Calculated properties

When the (110) face of Ir2PtNiAl4 in #99 (10.4 Å thin film) is calculated with HSE06, the density of electronic states g(E) within roughly 0.2 eV on either side of the Fermi level is 0.362 states/eV per atom.
We ran r²SCAN+SOC on In3SbTe2 in #71 and found that its density of electronic states g(E) within roughly 0.2 eV on either side of the Fermi level is 0.283 states/eV per atom.
When the (110) face of Co2ZnSi in #123 (3.8 Å thin film) is calculated with r²SCAN+rVV10, the density of electronic states g(E) within roughly 0.2 eV on either side of the Fermi level is 1.175 states/eV per atom.
When the (010) surface of La6GeTe5 in C2/m (20.2 Å film) is calculated with HSE06, the density of electronic states g(E) within roughly 0.2 eV on either side of the Fermi level is 0.465 states/eV per atom.